Computed values

1. ScPtPd2 in P4/mmm, no. 123, under 10 GPa: MACE-MPA-0 (machine-learned potential) average volume per atom 15 Å³/atom
2. Cu2CdHfSe2Te2 in Fmm2, no. 42, biaxially strained by -0.5% in the (001) plane: LDA average volume per atom 25 Å³/atom
3. Li2BaHfO4 in I-42m, no. 121: PBEsol+U lowest zone-center optical phonon frequency (negative if imaginary) 129.3 cm-1, mean electronic dielectric constant ε∞ 3.689, direction-averaged n(0) 1.921, Δn (ne − no) 0.047
4. CsLuSeTe in R3m: PET-MAD-S 1.6 (machine-learned potential) B0 35 GPa
5. Ni2CuSn in I4/mmm, no. 139: r²SCAN lowest zone-center optical phonon frequency (negative if imaginary) 147.5 cm-1
6. RhNiCu in P3m1, no. 156: PBEsol enthalpy of formation 0.1 eV/atom
7. Mg2Zn3O5 in I-4m2, no. 119: PBEsol θD^el 444.5 K
8. Na2CdI4 in I-42m, no. 121: PBEsol average volume per atom 46 Å³/atom
9. AlPSe4 in I-4: PBEsol average volume per atom 25 Å³/atom
10. Sr2GaPO6 in Fm-3m: PET-OMAD-S (machine-learned potential) (remark: without LO-TO splitting) highest Γ-point phonon frequency 809 cm-1
11. HfTa2C2 in Immm, no. 71: PET-OMAD-S (machine-learned potential) (remark: without LO-TO splitting) highest Γ-point phonon frequency 674 cm-1
12. Ge2Si3C2 in R3m, at 2 GPa: r²SCAN+SOC average volume per atom 15 Å³/atom
13. BaSrMg4Au2Ag2 in Amm2, no. 38: SCAN+rVV10 near-Fermi-level density of states (DOS, window half-width ≈ 0.4 eV) 0.494 states/eV per atom, energy relative to the composition-weighted average of BaMg2AuAg and SrMg2AuAg in their I4mm forms 4.807 meV per atom
14. ZrPdNiSi2 in I-4m2: SevenNet-0 (machine-learned potential) GH 44.58 GPa, VRH-averaged elastic modulus E 123.4 GPa, elastic stiffness constant C11 204.3 GPa, elastic stiffness constant C12 155.3 GPa, elastic stiffness constant C13 157.7 GPa, elastic stiffness constant C33 257.8 GPa
15. YPtZnAl2 in I4mm, no. 107: PBEsol (remark: without LO-TO splitting) highest Γ-point phonon frequency 335 cm-1
16. Li2ZnThTe4 in P2/m, no. 10: PBEsol average volume per atom 27 Å³/atom
17. Al3AsSb2 in P3m1: PBEsol electron effective mass 0.10 m₀
18. Al2PAs in Pmc21, no. 26, under 4 GPa: PET-MAD-S 1.6 (machine-learned potential) average κL at 300 K 56.89 W/m·K, average lattice thermal conductivity of the isotopically pure crystal at 300 K 56.89 W/m·K
19. LaCd2 in P6/mmm, no. 191: LDA average volume per atom 25 Å³/atom
20. In2GeF4 in I4/mmm, no. 139: rVV10 θD^el 226.0 K
21. MgHfSiO5 in C2/c, no. 15: r²SCAN enthalpy of formation -3.3 eV/atom
22. GaGeSb in R-3m: PBEsol B0 55 GPa
23. Ga3AlP2As2 in Fmm2, no. 42, under +5.4% shear between [010] and [001]: PBEsol (remark: doubtful) static dielectric constant κ 13
24. wurtzite BeO in P63mc, -2% biaxial strain in the (10-10) plane: Tersoff (force field) E(ε) − E(0) 9.901 meV per atom, half-trace of the in-plane stress tensor (compression negative) -11.02 GPa
25. ZnIn2S2Te2 in P1, no. 1: MACE-MPA-0 (machine-learned potential) average volume per atom 30 Å³/atom
26. Ba3STe2 in P-3m1, no. 164: PBEsol calculated minimum direct band gap 1.736 eV
27. Zr2AgAl in Cmmm, no. 65: PBEsol average volume per atom 19 Å³/atom
28. Ag2CdGeS3Se in Cm, no. 8: SevenNet-0 (machine-learned potential) (remark: without LO-TO splitting) highest Γ-point phonon frequency 325 cm-1
29. Y3AlC in Pm-3m, no. 221: r²SCAN enthalpy of formation -0.6 eV/atom
30. Ga5AlP2As4 in R3, no. 146: GAM transverse acoustic velocity vT in polycrystalline form 3.179 km s⁻¹, θD^el 366.5 K
31. Ga2Se2S in Cm, no. 8, -4.5% biaxial strain in (100), no Poisson relaxation: PBE0+SOC calculated energy band gap 2.3 eV
32. MgZn2S3 in I-4m2, no. 119, under 3 GPa: r²SCAN cell parameter a 3.818 Å, c 16.27 Å, calculated density 3.518 g/cm3, mean nearest-neighbour distance 2.328 Å, d_min(S–first shell) 2.313 Å, maximum distance from S to its first-shell neighbors 2.396 Å